Computed values

Compound  Space group  System  Method  Remark  A_iso(¹⁷⁷Hf) [MHz]  Axial part (A∥ − A_iso)/2 of the ¹⁷⁷Hf hyperfine tensor [MHz]
ferroelectric orthorhombic hafnium dioxide  -  yttrium–hydrogen complex (Y_{Hf}–H_{i}), charge -1, spin 1/2, about C1 symmetry, nucleus: Hf with 7 O at 2.03 to 2.26 Å, 4.35 Å from the atom with the most spin  DD-PBE0 on HSE06 geometries  this charge is never the stable one; the electron may be partly the host's own; the isotropic part lacks core polarization  18.3  0.91
HfZrO4  Pc  Al on Zr's site next to F on O's site, polar orthorhombic phase, Hf and Zr in alternate (001) planes, charge +1, spin 1/2, on the O site with 2 Hf and 1 Zr at a mean 2.11 Å, about C1 symmetry, nucleus: Hf with 7 O at 2.05 to 2.29 Å, 3.64 Å from the atom with the most spin  DD-PBE0 on HSE06 geometries  a lower, rearranged state exists; the isotropic part lacks core polarization  -3.98  0.35